Calculated properties

r2SCAN+rVV10 run on clean W(110), reaction [C2H3O2]* + Ta(NMe2)5 → NMe2* + [C2H3O2]Ta(NMe2)4* (Ta(NMe2)5 = pentakis(dimethylamido)tantalum) at a full inhibitor layer of acetic acid (bound by AcOH → C2H3O2* + ½ H2; 7.4 per nm²), less one molecule per cell,, simulation cell cross-section 1.48 nm² (remark: not checked against measurements; from a constrained structure, not a true saddle) finished: transition-state energy (relative to the separated reactants) = 7.57 eV, activation barrier (from the adsorbed state) = 8.18 eV
optB88-vdW//r2SCAN+rVV10 run on clean Ru(0001), reaction [C4H10O3P]H* + Hf(MeCp)2Me(OMe) → [C4H10O3P]Hf(MeCp)2(OMe)* + CH4 (Hf(MeCp)2Me(OMe) = methoxo(methyl)bis(methylcyclopentadienyl)hafnium) at a full inhibitor layer of butylphosphonic acid (bound by BuPO3H2 → PC4H10O3* + ½ H2; 5.7 per nm²), less one molecule per cell,, simulation cell cross-section 1.57 nm² (remark: not checked against measurements; from a constrained structure, not a true saddle; the reference layer relaxed to a lower form) finished: transition-state energy (relative to the separated reactants) = 2.97 eV, activation barrier (from the adsorbed state) = 4.05 eV
optB88-vdW//r2SCAN+rVV10 run on amorphous Si₃N₄ with surface densities of 4.3 NH₂ and 4.3 NH per nm², reaction N-[C3H7Cl2Si]* + Hf(NMe2)4 → N-Hf(NMe2)3* + [C3H7Cl2Si]NMe2 (Hf(NMe2)4 = tetrakis(dimethylamido)hafnium) at a full inhibitor layer of trichloro(propyl)silane (bound by Si(nPr)Cl3 + H* → SiC3H7Cl2* + HCl; 2.6 per nm²), simulation cell cross-section 1.16 nm² (remark: not checked against measurements; from a constrained structure, not a true saddle; its edge-sharing tetrahedra may be unusually reactive; one patch of a glass that a learned potential made; the slab has a lower form) finished: transition-state energy (relative to the separated reactants) = 4.55 eV, activation barrier (from the adsorbed state) = 5.63 eV
rev-vdW-DF2//r2SCAN+rVV10 run on OH-terminated amorphous HfO₂ (6.7 OH nm⁻²), reaction Hf(NEtMe)4 → HfC12H32N4(H)* (in which the surface's O-H bond parts, with what it took from the surface in brackets; Hf(NEtMe)4 = tetrakis(ethylmethylamido)hafnium) at a full inhibitor layer of bis(dimethylamino)dimethylsilane (bound by SiMe2(NMe2)2 + H* → SiC4H12N* + C2H7N; 1.7 per nm²), less one molecule per cell,, simulation cell cross-section 1.19 nm² (remark: not checked against measurements; one patch of a glass that a learned potential made) finished: transition-state energy (relative to the separated reactants) = -1.20 eV, shift of the transition-state energy by the inhibitor (inhibited less uninhibited surface, each at its best site) = 0.03 eV
rev-vdW-DF2//r2SCAN+rVV10 run on clean Cu(111), reaction RuO4 → RuO3* + O* at a full inhibitor layer of butylphosphonic acid (bound by BuPO3H2 → PC4H10O3* + ½ H2; 5.4 per nm²), less one molecule per cell,, simulation cell cross-section 1.48 nm² (remark: not checked against measurements; from a constrained structure, not a true saddle; the inhibitors move aside, over an unknown barrier; the reference layer relaxed to a lower form; the top may be a constrained point on the way into the layer) finished: transition-state energy (relative to the separated reactants) = 0.17 eV, shift of the transition-state energy by the inhibitor (inhibited less uninhibited surface, each at its best site) = 1.97 eV
HSE06-D3(BJ)//r2SCAN+rVV10 run on OH-terminated amorphous TiO₂ (4.1 OH nm⁻²), reaction Ru(tmm)(CO)3 → Ru(tmm)(CO)2* + CO (Ru(tmm)(CO)3 = tricarbonyl(trimethylenemethane)ruthenium) at a full inhibitor layer of acetic acid (bound by AcOH + OH* → C2H3O2* + H2O; 4.1 per nm²), simulation cell cross-section 1.46 nm² (remark: not checked against measurements; an unconfirmed saddle; one patch of a glass that a learned potential made) finished: transition-state energy (relative to the separated reactants) = 1.05 eV, activation barrier (from the adsorbed state) = 1.95 eV, shift of the transition-state energy by the inhibitor (inhibited less uninhibited surface, each at its best site) = 0.25 eV
rev-vdW-DF2//r2SCAN+rVV10 run on amorphous SiO2 with 4.1 OH per nm², reaction [C5H15N2Si]* + Ru(tmm)(CO)3 → [C5H15N2Si]Ru(tmm)(CO)2* + CO (Ru(tmm)(CO)3 = tricarbonyl(trimethylenemethane)ruthenium) at a full inhibitor layer of tris(dimethylamino)(methyl)silane (bound by SiMe(NMe2)3 + H* → SiC5H15N2* + C2H7N; 1.4 per nm²), 1.45 nm² cell (remark: not checked against measurements; an unconfirmed saddle; one patch of a glass that a learned potential made; the slab has a lower form) finished: transition-state energy (relative to the separated reactants) = 1.47 eV, activation barrier (from the adsorbed state) = 2.07 eV
r2SCAN+rVV10 run on glassy Al₂O₃, reaction Al-O + H2 → Al-H + H-O of one molecule with one Al-O bond, scission of a representative 1.83 Å bond, with 5 O around the attacked aluminum and 3 Al around the leaving oxygen, whose other bonds lie 98° and 107° from it (remark: barely checked against measurements; a learned potential made the glass; probably about 0.2 eV too low, to judge by coupled cluster on molecules; the search is unsure in glasses with a metal) finished: transition-state energy (relative to the free gas and the empty glass) = 2.59 eV
PBE0-D3(BJ) on r2SCAN+rVV10 geometries run on glassy Y₂Si₂O₇, reaction Si-O + H2O → Si-OH + H-O of one molecule with one Si-O bond, avg. over 2 typical bond sites (remark: barely checked against measurements; a learned potential made the glass; probably about 0.2 eV too low, to judge by coupled cluster on molecules; the search is unsure in glasses with a metal; many such bonds gave no path; the molecule may have easier ways to react; at some sites a higher saddle may lie on the way) finished: transition-state energy (relative to the free gas and the empty glass) = 1.42 eV
rev-vdW-DF2 on r2SCAN+rVV10 geometries run on organosilicate glass (SiCOH) with two methyl groups to three Si (modelled as Si27C18O45H54), reaction Si-O + HCl → Si-Cl + H-O of one molecule with one Si-O bond, at one 1.65 Å bond picked for a low transition state, with the attacked Si bonded to 3 O and 1 C, and the leaving O to 2 Si at an angle of 127° to the bond (remark: barely checked against measurements; the glass is a bond-switching model; probably about 0.2 eV too low, to judge by coupled cluster on molecules) finished: transition-state energy (relative to the free gas and the empty glass) = 0.74 eV, activation barrier (from the molecule's lowest state beside the bond) = 0.89 eV
optB88-vdW//r2SCAN+rVV10 run on bare TiN(100), reaction RuO4 → RuO3* + O* at a full inhibitor layer of HCOOH (bound by HCOOH → CHO2* + ½ H2; 5.6 per nm²), 1.78 nm² cell (remark: not checked against measurements; its electronic state is in doubt) finished: transition-state energy (relative to the separated reactants) = -0.10 eV, shift of the transition-state energy by the inhibitor (inhibited less uninhibited surface, each at its best site) = 5.97 eV
r2SCAN on r2SCAN+rVV10 geometries run on glassy MgSiO₃, reaction Mg-O + H2O → Mg-OH + H-O of one molecule with one Mg-O bond, at one 1.97 Å bond picked for a low transition state and for a low product, with the attacked Mg bonded to 4 O, and the leaving O to 1 Si and 2 Mg at angles of 91° and 141° to the bond (remark: barely checked against measurements; a learned potential made the glass; other bonds change too; probably about 0.2 eV too low, to judge by coupled cluster on molecules; the search is unsure in glasses with a metal; the attacked bond doesn't fully break; a higher saddle may lie on the way) finished: transition-state energy (relative to the free gas and the empty glass) = -0.54 eV, activation barrier (from the molecule's lowest state beside the bond) = 0.81 eV